Relaxed structures from a DFT study of Ni on Ga's site at the Ga core of the 30° Shockley partial in GaAs (F-43m)

They can include metastable forms and reference structures, such as a clean host or a free molecule. Learned potentials proposed many of the starting structures, and made any amorphous part.

The defect in the dipole's cell (As288Ga287Ni, net moment 1 μB), relaxed in r2SCAN:
576
Lattice="21.4436 -19.6645 0.9696 20.3312 19.6645 -0.8532 0 0 16.0337" pbc="T T T"
As 12.492 9.41 -0.355
Ga 28.724 10.218 -0.285
As 17.196 6.135 -0.178
Ga 26.455 6.938 -0.191
As 19.488 9.396 -0.163
As 26.425 9.389 -0.204
Ga 14.824 10.231 -0.241
Ga 21.805 10.206 -0.156
As 14.844 12.697 -0.227
Ga 24.114 13.476 -0.153
As 21.911 2.85 -0.056
Ga 17.263 3.683 -0.108
Ga 24.215 3.668 -0.076
As 24.15 6.121 -0.14
Ga 19.517 6.942 -0.144
As 21.804 12.662 -0.128
Ga 17.178 13.499 -0.147
As 24.137 15.93 -0.083
As 17.237 15.957 -0.076
Ga 19.57 16.783 -0.04
As 12.972 -0.457 0.145
As 19.726 -0.417 0.078
Ga 15.219 0.414 0.061
Ga 22.029 0.398 0.066
Ga 19.866 -2.868 0.187
Ga 12.988 -2.918 0.288
Ga 26.849 -2.868 0.26
As 29.289 -6.94 0.413
As 31.63 -3.591 0.417
Ga 10.73 -6.308 0.467
Ga 31.615 -6.069 0.508
As 10.758 -3.898 0.474
As 8.393 -7.012 0.594
Ga 6.101 -2.904 0.716
Ga 33.983 -2.799 0.839
As 6.141 -0.429 0.855
Ga 3.902 0.442 0.956
As 41.179 -0.415 1.062
Ga 38.872 0.417 1.099
As 34.124 -0.354 1.218
As 4.22 2.884 1.196
Ga 6.581 3.687 1.264
As 6.636 6.144 1.369
Ga 34.469 3.744 1.485
As 34.519 6.186 1.524
Ga 8.981 6.93 1.56
Ga 11.326 10.255 1.624
As 11.428 2.809 1.685
As 32.172 2.988 1.663
As 13.689 6.133 1.727
Ga 29.914 6.974 1.666
As 29.894 9.418 1.69
As 9.584 -0.623 1.763
Ga 13.744 3.676 1.803
As 27.62 6.133 1.804
Ga 16.016 6.952 1.807
As 15.997 9.411 1.778
As 22.961 9.388 1.846
Ga 18.323 10.219 1.835
Ga 25.271 10.2 1.809
As 25.262 12.651 1.833
As 18.435 2.857 1.922
As 25.381 2.853 1.934
Ga 20.749 3.67 1.937
Ga 27.678 3.679 1.871
As 20.681 6.123 1.871
Ga 22.994 6.934 1.865
As 18.334 12.677 1.86
Ga 20.655 13.491 1.883
Ga 23.02 16.776 1.946
As 30.015 -0.412 2.011
As 20.703 15.948 1.957
As 16.283 -0.415 2.122
As 23.209 -0.423 2.08
Ga 11.767 0.396 2.077
Ga 18.584 0.408 2.085
Ga 25.503 0.401 2.059
As 18.714 -16.789 2.181
Ga 21.031 -15.96 2.157
As 21.099 -13.505 2.241
As 21.04 -3.687 2.201
Ga 16.41 -2.869 2.221
Ga 23.352 -2.874 2.209
Ga 16.49 -12.672 2.301
Ga 23.42 -12.686 2.256
As 16.498 -10.222 2.329
As 23.445 -10.23 2.289
Ga 18.806 -9.407 2.288
Ga 25.77 -9.417 2.336
As 18.786 -6.955 2.275
As 25.762 -6.961 2.315
Ga 14.155 -6.161 2.35
Ga 21.097 -6.14 2.262
As 14.117 -3.706 2.307
As 28.046 -3.684 2.305
Ga 30.366 -2.823 2.347
Ga 28.087 -6.138 2.39
Ga 9.557 -3.013 2.406
Ga 32.153 0.649 2.368
As 30.447 -10.259 2.49
Ga 11.875 -9.448 2.46
As 11.861 -7.004 2.492
As 32.789 -6.934 2.544
Ga 7.235 -6.207 2.614
Ga 35.13 -6.143 2.745
As 7.251 -3.761 2.666
Ga 7.494 0.413 2.742
As 35.183 -3.686 2.817
Ga 37.538 -2.886 2.913
As 2.817 -0.422 2.956
Ga 0.526 0.422 3.002
As 37.776 -0.432 3.108
Ga 35.495 0.377 3.177
As 7.797 2.827 3.257
As 35.611 2.86 3.435
Ga 10.17 3.587 3.61
As 10.163 6.073 3.598
Ga 33.378 6.988 3.551
Ga 31.083 3.84 3.69
As 31.052 6.254 3.682
Ga 12.492 6.933 3.705
As 12.492 9.408 3.655
Ga 28.742 10.208 3.719
As 17.188 6.129 3.829
Ga 26.469 6.944 3.815
As 19.487 9.397 3.842
As 26.433 9.396 3.803
Ga 14.825 10.224 3.773
As 14.844 12.686 3.793
As 14.928 2.855 3.852
As 28.841 2.858 3.865
Ga 17.254 3.674 3.903
Ga 24.227 3.668 3.933
As 24.163 6.122 3.869
Ga 19.512 6.941 3.864
Ga 21.806 10.211 3.851
As 21.813 12.669 3.876
Ga 17.176 13.492 3.87
Ga 24.128 13.487 3.852
As 24.178 15.947 3.919
Ga 28.919 0.38 4.045
As 21.923 2.853 3.954
As 17.231 15.948 3.95
Ga 19.56 16.776 3.977
As 19.774 -0.416 4.085
As 26.633 -0.424 4.1
Ga 15.06 0.41 4.094
Ga 22.071 0.402 4.08
As 22.177 -16.783 4.154
Ga 17.572 -15.961 4.208
Ga 24.508 -15.953 4.173
As 17.579 -3.689 4.223
As 24.531 -3.693 4.236
Ga 19.881 -2.868 4.197
As 12.735 -0.436 4.2
As 17.636 -13.503 4.286
As 24.581 -13.498 4.263
Ga 19.946 -12.682 4.255
Ga 26.913 -12.685 4.332
As 19.963 -10.226 4.288
Ga 15.348 -9.413 4.346
Ga 22.279 -9.41 4.29
As 15.327 -6.964 4.339
As 22.264 -6.956 4.276
Ga 17.631 -6.141 4.281
Ga 24.585 -6.145 4.304
Ga 12.941 -2.886 4.3
Ga 26.85 -2.869 4.276
As 13.049 -10.242 4.433
As 26.948 -10.224 4.354
As 29.296 -6.934 4.419
As 31.656 -3.583 4.418
Ga 29.283 -9.407 4.466
Ga 10.671 -6.147 4.484
Ga 31.627 -6.066 4.511
As 10.637 -3.666 4.498
As 8.386 -7.005 4.602
Ga 6.167 -2.905 4.716
Ga 34.04 -2.846 4.832
As 6.411 -0.439 4.809
Ga 4.083 0.417 4.921
Ga 32.261 0.643 4.856
As 41.152 -0.423 5.104
As 34.396 -0.43 5.22
Ga 38.868 0.42 5.162
As 4.246 2.873 5.191
Ga 6.595 3.677 5.256
As 6.645 6.139 5.365
Ga 34.514 3.757 5.465
As 34.536 6.196 5.533
As 32.237 2.967 5.637
Ga 8.985 6.931 5.561
Ga 11.326 10.259 5.632
As 11.385 2.786 5.716
As 13.676 6.115 5.74
Ga 29.913 6.988 5.722
As 29.894 9.428 5.719
Ga 13.723 3.651 5.821
As 27.623 6.133 5.816
Ga 16.008 6.939 5.817
As 15.995 9.398 5.789
Ga 18.323 10.209 5.843
Ga 25.269 10.197 5.816
As 25.255 12.647 5.846
As 18.439 2.859 5.926
As 25.388 2.852 5.948
Ga 20.751 3.672 5.942
Ga 27.685 3.677 5.856
As 20.681 6.125 5.876
Ga 22.995 6.935 5.868
As 22.959 9.388 5.852
As 18.34 12.666 5.868
Ga 20.66 13.487 5.889
Ga 23.031 16.78 5.941
As 30.272 -0.345 6.009
As 20.715 15.943 5.959
As 16.305 -0.42 6.069
As 23.223 -0.419 6.113
Ga 18.597 0.41 6.058
Ga 25.526 0.4 6.107
As 18.715 -16.782 6.196
Ga 21.031 -15.953 6.17
As 21.046 -3.683 6.216
Ga 16.412 -2.872 6.215
Ga 23.359 -2.87 6.224
As 21.101 -13.497 6.251
Ga 16.505 -12.664 6.308
Ga 23.421 -12.675 6.266
As 16.504 -10.214 6.342
As 23.45 -10.219 6.297
Ga 18.813 -9.402 6.299
Ga 25.776 -9.404 6.347
As 18.789 -6.949 6.289
As 25.777 -6.946 6.323
Ga 14.161 -6.162 6.345
Ga 21.101 -6.136 6.275
As 14.12 -3.709 6.286
As 28.081 -3.658 6.309
Ga 30.408 -2.782 6.345
Ga 11.626 0.384 6.273
Ga 11.877 -9.447 6.438
As 11.865 -7.005 6.434
Ga 28.106 -6.119 6.395
As 30.449 -10.257 6.496
As 32.787 -6.929 6.556
Ga 7.229 -6.22 6.63
Ga 9.522 -3.011 6.622
As 7.224 -3.778 6.71
Ga 35.13 -6.149 6.766
As 35.181 -3.691 6.851
Ga 37.53 -2.875 6.935
As 2.874 -0.417 6.9
Ga 7.347 0.434 6.941
Ga 0.588 0.424 6.966
As 37.725 -0.415 7.166
As 9.514 -0.616 7.251
Ga 35.44 0.464 7.259
As 7.756 2.853 7.284
As 35.61 2.914 7.458
Ga 10.147 3.604 7.632
As 10.153 6.083 7.609
Ga 33.378 6.995 7.56
Ga 31.114 3.697 7.694
As 31.086 6.158 7.692
Ga 12.487 6.936 7.713
As 12.492 9.41 7.662
Ga 28.725 10.215 7.733
As 17.194 6.136 7.838
Ga 26.459 6.935 7.823
As 26.426 9.387 7.811
Ga 14.827 10.217 7.782
As 14.852 12.678 7.803
As 14.948 2.853 7.858
As 28.834 2.883 7.877
Ga 17.261 3.685 7.908
Ga 24.221 3.668 7.938
As 24.152 6.121 7.876
Ga 19.515 6.944 7.872
As 19.487 9.397 7.853
Ga 21.804 10.208 7.86
As 21.803 12.663 7.889
Ga 17.185 13.487 7.874
Ga 24.113 13.477 7.863
As 17.252 15.942 7.95
As 24.135 15.932 7.933
Ga 29.097 0.449 8.024
As 21.916 2.851 7.961
Ga 19.583 16.777 7.982
As 19.735 -0.413 8.098
As 26.773 -0.405 8.102
Ga 15.214 0.415 8.077
Ga 22.041 0.4 8.091
As 22.194 -16.781 8.154
Ga 17.588 -15.951 8.226
Ga 24.522 -15.953 8.172
As 17.564 -3.683 8.233
As 24.554 -3.677 8.244
Ga 19.869 -2.864 8.205
As 12.969 -0.457 8.161
As 17.644 -13.495 8.299
As 24.588 -13.498 8.263
Ga 19.953 -12.676 8.267
Ga 26.921 -12.692 8.334
As 19.972 -10.221 8.298
Ga 22.287 -9.403 8.3
As 22.277 -6.948 8.284
Ga 17.62 -6.137 8.291
Ga 24.598 -6.133 8.312
Ga 12.987 -2.919 8.305
Ga 26.88 -2.857 8.282
As 13.03 -10.22 8.442
As 26.951 -10.228 8.361
Ga 15.339 -9.41 8.356
As 15.313 -6.958 8.35
As 29.296 -6.933 8.429
As 31.644 -3.576 8.437
Ga 29.284 -9.407 8.474
Ga 10.729 -6.308 8.484
Ga 31.623 -6.061 8.524
As 10.756 -3.898 8.491
As 8.392 -7.014 8.611
Ga 6.099 -2.904 8.731
Ga 34.014 -2.825 8.851
As 6.138 -0.428 8.871
Ga 3.901 0.443 8.973
As 41.243 -0.425 9.091
Ga 38.962 0.416 9.135
As 34.239 -0.38 9.223
As 4.219 2.886 9.212
Ga 6.58 3.687 9.28
As 6.635 6.145 9.386
Ga 34.521 3.766 9.514
As 34.537 6.204 9.545
Ga 8.98 6.931 9.577
Ga 11.325 10.258 9.641
As 11.427 2.809 9.702
As 32.23 2.997 9.741
As 13.688 6.132 9.743
Ga 29.915 6.979 9.699
As 29.894 9.422 9.713
As 9.581 -0.623 9.778
Ga 13.743 3.676 9.82
As 27.622 6.135 9.82
Ga 16.016 6.949 9.827
As 15.998 9.406 9.802
Ga 25.27 10.201 9.823
As 25.261 12.652 9.849
As 18.433 2.858 9.936
As 25.384 2.853 9.947
Ga 20.746 3.672 9.95
Ga 27.676 3.681 9.889
As 20.679 6.124 9.886
Ga 22.992 6.936 9.879
As 22.96 9.389 9.861
Ga 18.324 10.215 9.854
As 18.337 12.672 9.884
Ga 20.658 13.488 9.904
As 20.708 15.944 9.982
Ga 23.024 16.775 9.967
As 16.279 -0.415 10.137
As 23.245 -0.415 10.093
Ga 11.764 0.396 10.094
Ga 18.578 0.409 10.097
Ga 25.557 0.403 10.078
As 18.74 -16.785 10.203
Ga 21.048 -15.954 10.176
As 21.05 -3.681 10.216
Ga 16.409 -2.868 10.238
Ga 23.364 -2.866 10.225
As 30.17 -0.373 10.152
As 21.109 -13.498 10.26
Ga 16.508 -12.661 10.319
Ga 23.428 -12.68 10.274
As 16.506 -10.213 10.347
As 23.452 -10.222 10.307
Ga 18.814 -9.4 10.305
As 18.792 -6.948 10.292
As 25.774 -6.948 10.332
Ga 21.105 -6.133 10.279
As 14.116 -3.705 10.324
As 28.074 -3.664 10.326
Ga 25.777 -9.407 10.354
Ga 14.155 -6.159 10.367
Ga 28.101 -6.124 10.407
Ga 9.555 -3.012 10.422
Ga 30.408 -2.819 10.396
As 30.447 -10.257 10.507
Ga 11.875 -9.444 10.48
As 11.861 -7.001 10.509
Ga 32.369 0.663 10.465
As 32.787 -6.93 10.565
Ga 7.234 -6.205 10.629
As 7.25 -3.759 10.682
Ga 35.131 -6.15 10.766
As 35.186 -3.693 10.842
Ga 7.492 0.414 10.759
Ga 37.547 -2.898 10.932
As 2.832 -0.424 10.984
Ga 0.548 0.422 11.039
As 37.845 -0.449 11.123
Ga 35.592 0.383 11.16
As 7.795 2.827 11.273
As 35.646 2.861 11.454
Ga 10.169 3.587 11.627
As 10.163 6.073 11.614
Ga 33.378 6.988 11.573
Ga 31.075 3.827 11.745
As 31.056 6.245 11.708
Ga 12.492 6.933 11.721
As 12.492 9.408 11.672
Ga 28.737 10.217 11.736
As 17.189 6.128 11.848
Ga 26.463 6.948 11.829
As 26.431 9.399 11.817
Ga 14.823 10.226 11.794
As 14.841 12.69 11.816
As 14.927 2.855 11.868
As 28.823 2.88 11.89
Ga 17.254 3.673 11.92
Ga 24.22 3.67 11.944
As 24.158 6.124 11.881
Ga 19.512 6.94 11.882
As 19.488 9.395 11.861
Ga 21.807 10.21 11.869
As 21.815 12.667 11.896
Ga 17.176 13.49 11.89
Ga 24.129 13.486 11.87
As 24.18 15.946 11.939
As 21.917 2.853 11.964
As 17.229 15.945 11.976
Ga 19.558 16.775 11.999
As 19.77 -0.417 12.091
As 26.682 -0.409 12.127
Ga 15.058 0.41 12.11
Ga 22.065 0.403 12.077
Ga 28.981 0.42 12.15
As 22.184 -16.781 12.177
Ga 17.596 -15.953 12.228
Ga 24.512 -15.952 12.194
As 17.578 -3.69 12.238
Ga 19.88 -2.869 12.21
As 12.733 -0.436 12.216
As 17.646 -13.498 12.305
As 24.583 -13.498 12.282
Ga 19.954 -12.677 12.274
Ga 26.914 -12.685 12.349
As 19.967 -10.222 12.306
Ga 22.284 -9.405 12.307
As 22.269 -6.951 12.292
Ga 17.63 -6.142 12.297
Ga 24.59 -6.138 12.321
As 24.541 -3.684 12.251
Ga 12.94 -2.885 12.317
Ga 26.862 -2.858 12.296
As 26.948 -10.224 12.372
Ga 15.347 -9.413 12.364
As 15.327 -6.965 12.356
As 29.291 -6.937 12.439
As 13.048 -10.242 12.45
Ga 29.281 -9.408 12.484
Ga 10.67 -6.144 12.501
Ga 31.619 -6.074 12.538
As 10.637 -3.664 12.514
As 31.639 -3.596 12.463
As 8.384 -6.998 12.618
Ga 6.169 -2.904 12.734
Ga 33.998 -2.798 12.811
As 6.416 -0.44 12.831
Ga 4.089 0.416 12.948
Ni 32.11 0.55 12.947
As 34.207 -0.327 13.032
As 41.15 -0.425 13.133
Ga 38.863 0.419 13.197
As 4.248 2.873 13.212
Ga 6.596 3.677 13.275
As 6.646 6.138 13.383
Ga 34.455 3.711 13.467
As 34.518 6.163 13.546
As 32.206 2.802 13.613
Ga 8.986 6.931 13.579
Ga 11.327 10.257 13.649
As 11.386 2.786 13.733
Ga 29.905 6.997 13.735
As 29.889 9.435 13.732
Ga 13.724 3.652 13.838
As 13.677 6.115 13.756
As 27.613 6.144 13.83
Ga 16.009 6.939 13.836
As 15.995 9.399 13.807
Ga 25.269 10.196 13.833
As 18.439 2.858 13.942
Ga 27.659 3.691 13.881
As 20.681 6.123 13.893
Ga 22.994 6.934 13.885
As 22.959 9.386 13.87
Ga 18.324 10.21 13.862
As 25.256 12.646 13.863
As 18.34 12.667 13.888
Ga 20.661 13.486 13.907
As 25.368 2.854 13.958
Ga 20.75 3.671 13.957
As 20.715 15.943 13.979
Ga 23.031 16.779 13.96
As 16.304 -0.421 14.084
As 23.193 -0.424 14.11
As 30.282 -0.309 14.138
Ga 18.597 0.408 14.069
Ga 25.483 0.4 14.093
As 18.719 -16.785 14.221
Ga 21.034 -15.954 14.193
As 21.039 -3.689 14.23
Ga 16.411 -2.873 14.231
Ga 23.351 -2.875 14.234
As 21.101 -13.499 14.271
Ga 16.489 -12.682 14.324
Ga 23.42 -12.676 14.285
As 23.448 -10.221 14.315
Ga 18.805 -9.41 14.316
As 18.784 -6.957 14.305
As 25.772 -6.949 14.341
Ga 21.096 -6.142 14.29
As 14.119 -3.71 14.302
As 28.071 -3.661 14.331
Ga 11.628 0.384 14.291
As 16.496 -10.229 14.358
Ga 25.774 -9.407 14.364
Ga 14.16 -6.163 14.361
Ga 28.1 -6.121 14.416
Ga 30.387 -2.757 14.382
As 30.449 -10.258 14.513
Ga 11.875 -9.447 14.455
As 11.864 -7.005 14.45
As 32.784 -6.932 14.575
Ga 7.228 -6.218 14.648
Ga 9.524 -3.01 14.64
As 7.226 -3.777 14.728
Ga 35.114 -6.113 14.771
As 35.147 -3.641 14.849
Ga 37.503 -2.861 14.943
As 2.869 -0.418 14.923
Ga 0.578 0.421 14.993
Ga 7.352 0.434 14.961
As 37.601 -0.396 15.143
Ga 35.261 0.468 15.211
As 9.518 -0.616 15.271
As 7.759 2.853 15.302
As 35.571 2.905 15.468
Ga 10.149 3.605 15.65
Ga 31.096 3.671 15.634
As 10.154 6.084 15.626
Ga 33.362 6.98 15.57
As 31.07 6.141 15.686
Ga 12.489 6.936 15.73
As 14.95 2.853 15.876
As 28.804 2.879 15.883
Ga 28.932 0.43 16.003
As 26.654 -0.422 16.101
As 22.193 -16.784 16.177
Ga 17.559 -15.963 16.237
Ga 24.521 -15.955 16.192
As 17.56 -3.687 16.249
As 17.628 -13.506 16.314
As 24.586 -13.5 16.282
Ga 19.941 -12.685 16.283
As 19.963 -10.229 16.315
Ga 22.279 -9.412 16.316
As 22.265 -6.958 16.301
Ga 17.616 -6.142 16.307
Ga 24.585 -6.145 16.328
As 24.532 -3.692 16.259
Ga 26.92 -12.696 16.351
As 26.948 -10.232 16.378
Ga 15.332 -9.417 16.371
As 15.31 -6.964 16.366
As 13.025 -10.231 16.456
Ga 29.28 -9.412 16.491
